DFT results

LiAgS [Fddd] by r²SCAN -> volume 18.8 Å³ per atom